Mo₄Te₅Se₃, two-dimensional (2D) nanosheet by DFT (PBEsol) (remark: doubtful: it includes the strain energy of another functional's geometry) => E_mix (reference: MoSe₂ and MoTe₂ sheets of the same type) 8.751 meV atom⁻¹